Relaxed structures from a DFT study of Ge on Sb's site at the Ga core of the 90° Shockley partial in GaSb (F-43m)

They can include metastable forms and reference structures, such as a clean host or a free molecule. Learned potentials proposed many of the starting structures, and made any amorphous part.

The defect in the dipole's cell (Ga288GeSb287, charge -1), relaxed in r2SCAN:
576
Lattice="21.2393 -21.3152 0.0118 23.7565 21.3152 -0.032 0 0 17.3492" pbc="T T T"
Sb 22.133 -18.212 0.01
Sb 24.497 -14.669 0.003
Sb 16.979 -14.638 0.01
Ga 19.492 -13.752 0.012
Ga 26.958 -13.722 0
Sb 11.882 -11.09 0.02
Sb 19.448 -11.089 0.009
Sb 26.921 -11.08 0
Ga 21.959 -10.209 0.005
Sb 29.427 -7.567 -0.006
Sb 21.986 -7.548 0.007
Ga 24.493 -6.657 0.002
Ga 31.918 -6.705 0.016
Ga 9.299 -6.589 0.012
Ga 16.982 -6.644 0
Sb 31.966 -4.053 0.015
Sb 24.61 -3.995 0.002
Ga 4.156 -3.089 0.011
Ga 19.651 -3.108 0
Ga 27.12 -3.097 -0.006
Sb 20.005 -0.461 -0.001
Ga 1.263 0.444 0.027
Sb 22.85 3.104 -0.003
Sb 38.354 3.063 0.006
Sb 15.511 3.228 -0.003
Ga 25.374 4.013 -0.004
Ga 40.853 4.017 -0.011
Ga 17.987 4.051 0
Sb 33.099 6.609 0.023
Sb 18.063 6.685 0.004
Sb 25.498 6.67 -0.003
Ga 35.63 7.53 -0.006
Ga 20.546 7.564 -0.003
Ga 28.02 7.554 0.002
Sb 20.574 10.211 0.001
Sb 28.063 10.217 -0.002
Ga 15.605 11.042 0.024
Ga 23.059 11.112 -0.008
Ga 30.58 11.11 0.011
Sb 23.026 13.767 -0.01
Sb 30.557 13.778 -0.009
Ga 18.053 14.572 -0.015
Ga 25.518 14.664 -0.014
Sb 25.417 17.319 -0.018
Ga 20.406 18.182 -0.016
Sb 3.808 -0.435 0.065
Ga 33.074 3.915 0.069
Sb 15.582 13.679 0.066
Ga 34.466 -3.262 0.187
Ga 14.927 0.67 0.34
Sb 34.985 -0.683 0.692
Ga 12.633 0.649 1.334
Sb 37.624 -0.655 1.92
Sb 13.224 -3.858 1.997
Sb 11.871 3.148 2.019
Sb 28.189 -14.634 2.149
Sb 30.626 -11.105 2.143
Ga 13.173 -6.544 2.094
Ga 15.851 -3.047 2.142
Sb 31.103 -0.497 2.121
Sb 23.725 -0.444 2.15
Ga 26.276 0.462 2.093
Ga 42.526 0.47 2.137
Ga 7.036 4.039 2.103
Ga 14.28 4.141 2.13
Ga 9.414 7.582 2.093
Ga 24.127 18.196 2.146
Sb 18.396 -18.194 2.177
Ga 20.89 -17.299 2.178
Sb 20.76 -14.645 2.176
Ga 15.663 -13.794 2.179
Ga 23.256 -13.766 2.167
Sb 15.654 -11.105 2.17
Sb 23.206 -11.108 2.169
Ga 33.124 -10.292 2.158
Ga 10.624 -10.151 2.191
Ga 18.18 -10.208 2.18
Ga 25.693 -10.205 2.171
Sb 33.114 -7.665 2.164
Sb 25.716 -7.553 2.17
Sb 10.631 -7.454 2.173
Sb 18.212 -7.535 2.186
Ga 20.741 -6.659 2.177
Ga 28.209 -6.675 2.161
Sb 5.462 -3.961 2.19
Sb 20.864 -3.995 2.183
Sb 28.302 -4.017 2.162
Ga 38.005 -3.27 2.167
Ga 30.797 -3.155 2.186
Ga 23.39 -3.094 2.167
Ga 7.972 -3.01 2.215
Sb 16.405 -0.431 2.24
Ga 5.092 0.437 2.241
Ga 18.896 0.444 2.2
Sb 4.599 3.086 2.167
Sb 19.144 3.1 2.171
Sb 26.634 3.109 2.151
Ga 36.939 3.862 2.167
Ga 21.639 4.001 2.169
Ga 29.205 3.971 2.16
Sb 29.295 6.646 2.161
Sb 36.887 6.572 2.156
Sb 21.76 6.656 2.166
Sb 14.349 6.751 2.167
Ga 31.841 7.512 2.204
Ga 16.842 7.557 2.173
Ga 24.257 7.565 2.166
Sb 16.853 10.19 2.187
Sb 24.303 10.224 2.165
Sb 31.869 10.207 2.176
Ga 19.328 11.087 2.17
Ga 26.808 11.122 2.164
Sb 19.291 13.733 2.169
Sb 26.789 13.783 2.159
Ga 21.765 14.637 2.159
Ga 29.298 14.692 2.164
Sb 21.657 17.289 2.15
Sb 23.789 20.855 2.15
Ga 35.588 -6.818 2.275
Sb 34.289 3.011 2.291
Sb 35.562 -4.186 2.375
Sb 7.688 -0.347 2.376
Ga 33.55 0.445 2.608
Sb 12.667 -0.381 3.871
Ga 12.078 -2.976 4.224
Sb 41.235 -0.464 4.242
Ga 29.871 0.45 4.241
Ga 38.66 0.451 4.202
Ga 10.669 4.099 4.218
Sb 10.653 6.729 4.248
Sb 22.135 -18.207 4.349
Ga 24.613 -17.312 4.345
Sb 16.976 -14.652 4.342
Sb 24.486 -14.662 4.342
Ga 19.49 -13.764 4.342
Ga 26.964 -13.775 4.333
Sb 19.451 -11.102 4.341
Sb 26.908 -11.127 4.334
Ga 29.389 -10.257 4.319
Ga 14.397 -10.156 4.329
Ga 21.961 -10.22 4.338
Sb 21.991 -7.56 4.338
Sb 29.381 -7.624 4.329
Sb 14.411 -7.463 4.301
Ga 31.881 -6.852 4.332
Ga 24.492 -6.659 4.336
Sb 31.882 -4.234 4.33
Sb 24.608 -4.002 4.331
Ga 4.121 -3.117 4.347
Ga 19.619 -3.087 4.348
Ga 27.112 -3.107 4.327
Sb 3.762 -0.46 4.349
Sb 27.382 -0.452 4.302
Ga 1.255 0.454 4.327
Sb 15.431 3.097 4.275
Sb 22.865 3.105 4.333
Sb 38.324 3.096 4.32
Sb 8.202 3.223 4.317
Ga 17.916 3.98 4.334
Ga 25.391 4.009 4.323
Ga 40.85 4.003 4.306
Sb 18.032 6.635 4.34
Sb 25.514 6.673 4.327
Ga 20.52 7.531 4.333
Ga 35.632 7.513 4.335
Ga 13.124 7.594 4.334
Ga 28.037 7.567 4.326
Sb 13.117 10.218 4.339
Sb 20.558 10.183 4.333
Sb 28.089 10.239 4.326
Ga 23.044 11.094 4.333
Ga 30.613 11.151 4.336
Sb 23.012 13.749 4.329
Sb 30.622 13.838 4.326
Ga 18.054 14.596 4.347
Ga 25.503 14.643 4.325
Sb 25.39 17.298 4.318
Ga 20.413 18.199 4.314
Sb 11.883 -11.101 4.353
Ga 16.958 -6.607 4.353
Ga 9.391 -6.491 4.355
Sb 39.219 -4.071 4.362
Sb 17.045 -3.935 4.362
Sb 9.411 -3.784 4.353
Sb 19.986 -0.44 4.421
Ga 15.149 0.424 4.391
Ga 22.535 0.454 4.358
Sb 30.434 3.066 4.357
Sb 33.093 6.597 4.405
Ga 15.617 11.029 4.365
Sb 15.603 13.656 4.406
Ga 34.291 -3.29 4.54
Ga 33.057 3.901 4.466
Ga 8.784 0.652 4.668
Sb 33.803 -0.695 5.064
Ga 11.062 0.645 5.69
Sb 31.152 -0.669 6.261
Sb 37.67 -0.503 6.435
Ga 42.497 0.453 6.42
Sb 11.814 3.134 6.369
Ga 9.428 7.567 6.439
Sb 18.366 -18.207 6.513
Ga 20.867 -17.313 6.517
Sb 20.745 -14.655 6.517
Sb 28.189 -14.62 6.52
Ga 23.243 -13.774 6.514
Ga 15.71 -13.743 6.51
Sb 15.678 -11.072 6.494
Sb 23.193 -11.116 6.512
Sb 30.631 -11.109 6.486
Ga 33.116 -10.256 6.52
Ga 10.625 -10.162 6.523
Ga 18.201 -10.198 6.508
Ga 25.683 -10.225 6.502
Sb 25.698 -7.574 6.506
Sb 33.109 -7.629 6.529
Sb 10.634 -7.467 6.522
Sb 18.232 -7.535 6.503
Ga 20.756 -6.66 6.505
Ga 28.191 -6.713 6.5
Ga 13.171 -6.551 6.493
Sb 28.253 -4.068 6.503
Sb 5.432 -4.001 6.509
Sb 20.878 -4.001 6.501
Sb 13.215 -3.861 6.481
Ga 30.743 -3.271 6.479
Ga 37.964 -3.169 6.51
Ga 23.404 -3.1 6.502
Ga 7.929 -3.048 6.506
Sb 23.75 -0.452 6.514
Ga 26.257 0.48 6.493
Sb 4.598 3.108 6.509
Sb 19.121 3.09 6.506
Sb 26.615 3.123 6.503
Ga 14.298 3.998 6.461
Ga 21.631 3.987 6.498
Ga 29.166 4.009 6.496
Ga 37.044 3.991 6.527
Ga 7.046 4.058 6.52
Sb 14.326 6.649 6.482
Sb 21.754 6.648 6.501
Sb 29.28 6.673 6.505
Sb 36.954 6.66 6.502
Ga 16.812 7.521 6.509
Ga 24.257 7.548 6.496
Ga 31.818 7.55 6.541
Sb 16.841 10.163 6.532
Sb 24.3 10.208 6.498
Sb 31.861 10.23 6.515
Ga 19.323 11.057 6.502
Ga 26.806 11.1 6.497
Sb 19.299 13.703 6.5
Sb 26.777 13.761 6.492
Ga 21.763 14.642 6.496
Ga 29.284 14.657 6.491
Sb 21.659 17.301 6.488
Ga 24.133 18.205 6.487
Sb 23.804 20.867 6.463
Ga 35.595 -6.805 6.579
Sb 35.568 -4.173 6.648
Ga 15.808 -3.007 6.555
Sb 7.341 -0.433 6.608
Ga 4.859 0.445 6.556
Ga 18.671 0.448 6.582
Sb 34.523 3.064 6.635
Sb 16.07 -0.347 6.739
Ga 35.241 0.49 6.944
Sb 11.065 -0.414 8.201
Ga 30.135 0.452 8.543
Sb 14.445 -7.514 8.641
Ga 11.71 -3.004 8.553
Sb 27.549 -0.455 8.595
Sb 41.392 -0.467 8.629
Ga 38.908 0.435 8.557
Sb 30.472 3.095 8.636
Ga 10.682 4.079 8.558
Sb 10.645 6.707 8.608
Ga 13.129 7.549 8.648
Sb 22.127 -18.211 8.688
Ga 24.606 -17.317 8.691
Sb 24.493 -14.659 8.683
Sb 16.979 -14.638 8.685
Ga 19.491 -13.753 8.689
Ga 26.961 -13.729 8.68
Sb 11.882 -11.09 8.697
Sb 19.448 -11.09 8.685
Sb 26.922 -11.084 8.675
Ga 14.408 -10.191 8.668
Ga 21.959 -10.211 8.682
Ga 29.413 -10.215 8.655
Sb 29.427 -7.568 8.67
Sb 21.986 -7.549 8.682
Ga 24.493 -6.657 8.676
Ga 31.918 -6.705 8.691
Ga 9.305 -6.614 8.694
Ga 16.984 -6.645 8.675
Sb 31.966 -4.054 8.69
Sb 39.209 -4.102 8.654
Sb 9.21 -3.952 8.698
Sb 17.103 -3.984 8.671
Sb 24.61 -3.995 8.676
Ga 4.155 -3.103 8.696
Ga 19.653 -3.109 8.675
Ga 27.12 -3.097 8.668
Sb 20.007 -0.461 8.676
Ga 1.236 0.444 8.71
Ga 22.519 0.457 8.658
Sb 8.265 3.101 8.662
Sb 22.85 3.104 8.672
Sb 38.355 3.063 8.681
Sb 15.513 3.23 8.673
Ga 33.074 3.914 8.744
Ga 25.374 4.013 8.671
Ga 40.854 4.016 8.666
Ga 17.989 4.052 8.675
Sb 33.099 6.608 8.698
Sb 18.063 6.685 8.679
Sb 25.498 6.67 8.672
Ga 35.631 7.529 8.669
Ga 20.546 7.564 8.671
Ga 28.02 7.552 8.677
Sb 13.123 10.178 8.657
Sb 20.573 10.211 8.676
Sb 28.063 10.215 8.674
Ga 15.606 11.043 8.699
Ga 23.059 11.11 8.667
Ga 30.581 11.104 8.687
Sb 15.583 13.68 8.741
Sb 23.024 13.765 8.665
Sb 30.556 13.772 8.672
Ga 18.054 14.573 8.66
Ga 25.517 14.659 8.664
Sb 25.413 17.315 8.657
Ga 20.405 18.182 8.659
Sb 3.777 -0.449 8.773
Ga 8.591 0.419 8.765
Ga 34.466 -3.262 8.862
Ga 14.94 0.67 9.015
Sb 34.985 -0.683 9.367
Ga 12.651 0.654 10.016
Sb 37.623 -0.655 10.595
Sb 13.224 -3.855 10.683
Sb 11.875 3.148 10.698
Sb 28.191 -14.636 10.831
Sb 15.654 -11.106 10.846
Sb 23.206 -11.107 10.846
Sb 30.626 -11.107 10.82
Ga 33.124 -10.293 10.834
Ga 25.693 -10.205 10.845
Sb 33.113 -7.665 10.839
Sb 25.716 -7.553 10.843
Ga 28.209 -6.675 10.836
Ga 13.173 -6.542 10.769
Sb 28.302 -4.017 10.837
Ga 38.005 -3.27 10.842
Ga 23.391 -3.094 10.842
Ga 15.852 -3.045 10.818
Sb 31.103 -0.497 10.795
Sb 23.726 -0.443 10.825
Ga 26.276 0.462 10.767
Ga 42.525 0.47 10.818
Sb 4.599 3.086 10.847
Sb 19.143 3.1 10.847
Sb 26.634 3.109 10.826
Ga 36.939 3.862 10.843
Ga 7.038 4.036 10.813
Ga 21.638 4.001 10.843
Ga 29.205 3.972 10.835
Ga 14.283 4.141 10.808
Sb 29.295 6.647 10.837
Sb 36.887 6.572 10.831
Sb 21.76 6.657 10.841
Sb 14.349 6.752 10.843
Ga 9.416 7.579 10.775
Ga 16.842 7.557 10.849
Ga 24.257 7.565 10.841
Sb 24.303 10.224 10.84
Ga 19.328 11.086 10.845
Ga 26.808 11.122 10.84
Sb 19.291 13.733 10.844
Sb 26.789 13.783 10.836
Ga 21.765 14.637 10.836
Ga 29.298 14.692 10.844
Sb 21.656 17.289 10.825
Ga 24.126 18.196 10.825
Sb 23.789 20.855 10.842
Sb 18.396 -18.194 10.855
Ga 20.89 -17.299 10.861
Sb 20.759 -14.645 10.853
Ga 15.663 -13.794 10.855
Ga 23.255 -13.766 10.853
Ga 18.18 -10.208 10.855
Ga 10.624 -10.15 10.87
Sb 10.632 -7.453 10.862
Sb 18.213 -7.535 10.862
Ga 20.741 -6.66 10.852
Sb 5.46 -3.962 10.876
Sb 20.865 -3.996 10.858
Ga 30.797 -3.155 10.861
Ga 7.968 -3.008 10.916
Sb 16.405 -0.43 10.92
Ga 5.089 0.437 10.932
Ga 18.896 0.444 10.876
Ga 31.841 7.512 10.88
Sb 16.853 10.19 10.862
Sb 31.869 10.208 10.855
Ga 35.587 -6.818 10.95
Sb 35.562 -4.186 11.05
Sb 34.289 3.011 10.966
Sb 7.683 -0.349 11.117
Ga 33.55 0.445 11.283
Sb 12.645 -0.374 12.549
Ga 12.054 -2.971 12.899
Sb 41.234 -0.464 12.921
Ga 29.871 0.45 12.916
Ga 38.66 0.451 12.877
Ga 10.664 4.083 12.903
Sb 10.652 6.717 12.927
Sb 22.141 -18.208 13.027
Ga 24.626 -17.326 13.043
Sb 16.976 -14.652 13.017
Sb 24.49 -14.672 13.021
Ga 19.49 -13.764 13.019
Ga 26.962 -13.77 13.011
Sb 11.883 -11.101 13.03
Sb 19.451 -11.102 13.017
Sb 26.908 -11.124 13.008
Ga 29.389 -10.257 12.994
Ga 14.396 -10.155 13.004
Ga 21.961 -10.219 13.014
Sb 21.991 -7.559 13.013
Sb 29.381 -7.623 13.004
Sb 14.41 -7.462 12.978
Ga 31.881 -6.851 13.007
Ga 24.492 -6.658 13.01
Ga 16.957 -6.607 13.028
Ga 9.386 -6.467 13.039
Sb 31.882 -4.234 13.004
Sb 39.219 -4.072 13.036
Sb 24.608 -4.001 13.006
Sb 17.044 -3.934 13.038
Ga 4.12 -3.104 13.034
Ga 19.618 -3.086 13.023
Ga 27.112 -3.107 13.002
Sb 27.382 -0.452 12.977
Ga 1.279 0.454 13.012
Ga 22.535 0.455 13.033
Sb 15.429 3.095 12.953
Sb 22.865 3.106 13.008
Sb 30.434 3.066 13.032
Sb 38.323 3.096 12.995
Sb 8.204 3.193 13.014
Ga 17.914 3.98 13.009
Ga 25.39 4.01 12.998
Ga 40.85 4.003 12.983
Sb 18.032 6.635 13.015
Sb 25.514 6.674 13.002
Ga 20.519 7.531 13.008
Ga 35.631 7.514 13.01
Ga 13.121 7.591 13.01
Ga 28.037 7.569 13.001
Sb 13.116 10.215 13.015
Sb 20.559 10.183 13.008
Sb 28.09 10.242 13.003
Ga 15.616 11.027 13.04
Ga 23.044 11.095 13.009
Ga 30.612 11.159 13.013
Sb 23.013 13.751 13.004
Sb 30.623 13.846 13.007
Ga 18.053 14.595 13.022
Ga 25.504 14.648 13.003
Sb 25.393 17.301 12.993
Ga 20.413 18.199 12.989
Sb 9.392 -3.76 13.066
Sb 3.789 -0.448 13.058
Sb 19.986 -0.439 13.097
Ga 15.133 0.422 13.066
Ga 33.057 3.901 13.141
Sb 33.093 6.598 13.081
Sb 15.603 13.655 13.081
Ga 34.291 -3.29 13.215
Ga 8.678 0.607 13.501
Sb 33.803 -0.695 13.739
Ga 11.019 0.638 14.37
Sb 31.151 -0.669 14.935
Sb 11.817 3.12 15.05
Sb 37.668 -0.503 15.109
Ga 42.503 0.454 15.095
Ga 14.293 3.999 15.137
Ga 9.428 7.567 15.114
Sb 23.811 20.869 15.139
Sb 18.368 -18.206 15.188
Ga 20.869 -17.314 15.192
Sb 20.747 -14.656 15.191
Sb 28.189 -14.612 15.193
Ga 23.246 -13.776 15.189
Ga 15.71 -13.741 15.185
Sb 15.677 -11.071 15.169
Sb 23.194 -11.117 15.186
Sb 30.633 -11.109 15.16
Ga 33.117 -10.255 15.195
Ga 10.624 -10.155 15.197
Ga 18.2 -10.197 15.183
Ga 25.682 -10.223 15.176
Sb 25.698 -7.572 15.18
Sb 33.109 -7.628 15.204
Sb 10.631 -7.461 15.198
Sb 18.231 -7.534 15.177
Ga 20.755 -6.659 15.18
Ga 28.191 -6.712 15.175
Ga 13.167 -6.544 15.166
Sb 28.253 -4.068 15.178
Sb 5.457 -3.969 15.184
Sb 20.878 -4 15.176
Sb 13.208 -3.856 15.154
Ga 30.743 -3.271 15.153
Ga 37.964 -3.169 15.185
Ga 23.403 -3.1 15.177
Ga 15.8 -3.006 15.228
Ga 7.901 -2.849 15.188
Sb 23.75 -0.451 15.189
Ga 5.06 0.377 15.228
Ga 26.257 0.48 15.168
Sb 4.62 3.054 15.183
Sb 19.12 3.09 15.181
Sb 26.615 3.124 15.178
Ga 21.629 3.988 15.172
Ga 29.166 4.01 15.17
Ga 37.044 3.991 15.202
Ga 7.038 4.071 15.196
Sb 14.327 6.649 15.158
Sb 21.755 6.649 15.176
Sb 29.28 6.674 15.18
Sb 36.954 6.66 15.177
Ga 16.811 7.521 15.184
Ga 24.257 7.551 15.171
Ga 31.818 7.553 15.216
Sb 16.841 10.164 15.206
Sb 24.302 10.211 15.173
Sb 31.861 10.233 15.19
Ga 19.323 11.057 15.177
Ga 26.807 11.108 15.172
Sb 19.299 13.703 15.175
Sb 26.785 13.77 15.167
Ga 21.763 14.644 15.171
Ga 29.287 14.69 15.166
Sb 21.66 17.302 15.163
Ga 24.134 18.207 15.162
Ga 35.596 -6.805 15.254
Sb 35.569 -4.173 15.322
Ge 7.363 -0.426 15.285
Ga 18.665 0.448 15.255
Sb 34.522 3.064 15.31
Sb 16.062 -0.346 15.412
Ga 35.24 0.491 15.618
Sb 11.037 -0.417 16.887
Ga 11.697 -2.995 17.224
Ga 38.907 0.435 17.23
Ga 30.135 0.452 17.218
Ga 10.667 4.067 17.228
Ga 24.619 -17.332 17.342
Ga 14.408 -10.189 17.342
Ga 29.413 -10.213 17.327
Sb 14.444 -7.512 17.312
Sb 39.209 -4.102 17.329
Sb 17.101 -3.983 17.342
Sb 9.192 -3.93 17.332
Sb 27.549 -0.455 17.27
Sb 41.391 -0.467 17.301
Ga 8.496 0.357 17.299
Ga 22.518 0.457 17.332
Sb 8.257 3.073 17.318
Sb 30.472 3.095 17.31
Sb 10.643 6.698 17.281
Ga 13.124 7.546 17.322
Sb 13.122 10.175 17.331
